DFT results

- gaseous Fe(PF3)4: PBE0-D3(BJ) dipole moment 1.43 D, orbital energy of the HOMO -7.38 eV, calculated E_LUMO − E_HOMO 4.18 eV, zero-point energy (ZPE) 112.6 kJ/mol, S°_298 628 J/(mol K), harmonic wavenumber of the strongest infrared band 904 cm^-1
- gaseous TaCl4I: PBE0-D3(BJ) dipole moment 0.46 D, orbital energy of the HOMO -8.07 eV, calculated E_LUMO − E_HOMO 4.35 eV, zero-point energy (ZPE) 15.4 kJ/mol, S°_298 425 J/(mol K), harmonic wavenumber of the strongest infrared band 369 cm^-1
- isolated neutral Co–Tl atom pair, lowest electronic state located, positive if the negative end points away from Tl: scalar-relativistic r2SCAN dipole moment function μ(R) at R = 0.8 Å 0.71 D, dipole moment function μ(R) at R = 0.9 Å 1.70 D, dipole moment function μ(R) at R = 1 Å -1.55 D, dipole moment function μ(R) at R = 1.1 Å -1.48 D, dipole moment function μ(R) at R = 1.2 Å -0.27 D, dipole moment function μ(R) at R = 1.3 Å -0.29 D
- isolated neutral K–Br atom pair, lowest electronic state located, positive if the negative end points away from Br: scalar-relativistic r2SCAN dipole moment function μ(R) at R = 1.1 Å -0.09 D, dipole moment function μ(R) at R = 1.2 Å 0.37 D, dipole moment function μ(R) at R = 1.3 Å 0.52 D, dipole moment function μ(R) at R = 1.4 Å -0.65 D, dipole moment function μ(R) at R = 1.5 Å -0.40 D, dipole moment function μ(R) at R = 1.6 Å -2.47 D
- gaseous RuO(chd)(CO)2, chd: 1,3-cyclohexadiene: ωB97X-D3(BJ) (remark: a species has a lower, rearranged form) dipole moment 3.96 D
- gaseous Rh(PF3)2, name: bis(trifluorophosphine)rhodium: ωB97M-V without VV10//ωB97X-D3(BJ) dipole moment 3.12 D
- isolated neutral N–Pt atom pair, lowest electronic state located, positive if the negative end points away from Pt: scalar-relativistic r2SCAN dipole moment function μ(R) at R = 1.1 Å -1.29 D, dipole moment function μ(R) at R = 1.2 Å -0.49 D, dipole moment function μ(R) at R = 1.3 Å 0.24 D, dipole moment function μ(R) at R = 1.4 Å 0.83 D, dipole moment function μ(R) at R = 1.5 Å 1.28 D
- isolated neutral Ag–Cd atom pair, lowest electronic state located, positive if the negative end points away from Cd: scalar-relativistic r2SCAN dipole moment function μ(R) at R = 0.35 Å -0.27 D, dipole moment function μ(R) at R = 0.4 Å -0.46 D, dipole moment function μ(R) at R = 0.45 Å -0.59 D, dipole moment function μ(R) at R = 0.5 Å -0.44 D, dipole moment function μ(R) at R = 0.6 Å 0.44 D, dipole moment function μ(R) at R = 0.7 Å 0.45 D
- an isolated pair of neutral Ge and Re atoms, lowest electronic state found, positive if the Re end is positive: scalar-relativistic r2SCAN dipole moment function μ(R) at R = 0.35 Å 3.40 D, dipole moment function μ(R) at R = 0.4 Å -2.28 D, dipole moment function μ(R) at R = 0.45 Å -1.78 D, dipole moment function μ(R) at R = 0.5 Å -0.99 D, dipole moment function μ(R) at R = 0.6 Å 1.38 D, dipole moment function μ(R) at R = 0.7 Å 0.88 D
- gaseous SiH2(SH), name: dihydrido(sulfanyl)silicon: ωB97M-V without VV10//ωB97X-D3(BJ) dipole moment 0.84 D
- gaseous ZnMe(NC4H8), NC4H8: pyrrolidino: PBE0-D3(BJ) dipole moment 0.33 D, orbital energy of the HOMO -5.59 eV, calculated E_LUMO − E_HOMO 5.20 eV, zero-point energy (ZPE) 404.3 kJ/mol, S°_298 400 J/(mol K), harmonic wavenumber of the strongest infrared band 2928 cm^-1
- gaseous La(OH), name: hydroxolanthanum: ωB97M-V without VV10//ωB97X-D3(BJ) dipole moment 0.31 D
- an isolated pair of neutral F and Cl atoms, lowest electronic state found, positive if the Cl end is positive: scalar-relativistic r2SCAN dipole moment function μ(R) at R = 0.35 Å 1.01 D, dipole moment function μ(R) at R = 0.4 Å 1.44 D, dipole moment function μ(R) at R = 0.45 Å -0.25 D, dipole moment function μ(R) at R = 0.5 Å -2.32 D, dipole moment function μ(R) at R = 0.6 Å -4.22 D, dipole moment function μ(R) at R = 0.7 Å -4.60 D
- gaseous Ga(SiH3)Cl2: PBE0-D3(BJ) dipole moment 2.86 D, orbital energy of the HOMO -8.44 eV, calculated E_LUMO − E_HOMO 6.40 eV, zero-point energy (ZPE) 71.1 kJ/mol, S°_298 378 J/(mol K), harmonic wavenumber of the strongest infrared band 843 cm^-1
- gaseous TiF4(thf), name: tetrafluoro(tetrahydrofuran)titanium: ωB97M-V without VV10//ωB97X-D3(BJ) dipole moment 5.84 D
- gaseous VF4, name: vanadium tetrafluoride: ωB97M-V without VV10//ωB97X-D3(BJ) (remark: a structure keeps a stray imaginary mode) dipole moment 0.00 D
- gaseous GeCl2(PH3), name: dichloro(phosphine)germanium: ωB97M-V without VV10//ωB97X-D3(BJ) dipole moment 4.58 D
- an isolated pair of neutral As and Hg atoms, lowest electronic state found, positive if the Hg end is positive: scalar-relativistic r2SCAN dipole moment function μ(R) at R = 2.4 Å -0.02 D, dipole moment function μ(R) at R = 2.6 Å 0.11 D, dipole moment function μ(R) at R = 2.8 Å 0.16 D
- gaseous Zn(acac)2(OH2), acac: acetylacetonato: PBE0-D3(BJ) dipole moment 2.60 D, orbital energy of the HOMO -6.91 eV, calculated E_LUMO − E_HOMO 5.39 eV, zero-point energy (ZPE) 657.6 kJ/mol, S°_298 624 J/(mol K), harmonic wavenumber of the strongest infrared band 1639 cm^-1
- gaseous Fe(CO)4(PH3): PBE0-D3(BJ) dipole moment 3.53 D, orbital energy of the HOMO -6.80 eV, calculated E_LUMO − E_HOMO 5.62 eV, zero-point energy (ZPE) 166.0 kJ/mol, S°_298 445 J/(mol K), harmonic wavenumber of the strongest infrared band 2072 cm^-1
- gaseous cyclo[C(CH2CH3)CH2CH2CH2CH2CH]: PBE0-D3(BJ) electric dipole moment 0.28 D, E(HOMO) -6.55 eV, calculated frontier orbital energy gap 6.38 eV, zero-point energy (ZPE) 533.2 kJ/mol, absolute entropy at 298 K and standard pressure 371 J/(mol K)
- gaseous WCl4: PBE0-D3(BJ) electric dipole moment 0.00 D, E(HOMO) -6.56 eV, calculated frontier orbital energy gap 3.63 eV, zero-point energy (ZPE) 12.4 kJ/mol, absolute entropy at 298 K and standard pressure 379 J/(mol K)
- gaseous CH3Cl: PBE0-D3(BJ) electric dipole moment 1.90 D, E(HOMO) -8.47 eV, calculated frontier orbital energy gap 8.24 eV, zero-point energy (ZPE) 99.3 kJ/mol, absolute entropy at 298 K and standard pressure 234 J/(mol K)
- isolated neutral Hf–W atom pair, lowest electronic state located, positive if the negative end points away from W: scalar-relativistic r2SCAN dipole moment function μ(R) at R = 1.5 Å -0.77 D, dipole moment function μ(R) at R = 1.6 Å -1.57 D, dipole moment function μ(R) at R = 1.8 Å -1.60 D, dipole moment function μ(R) at R = 2 Å -1.08 D, dipole moment function μ(R) at R = 2.2 Å -0.82 D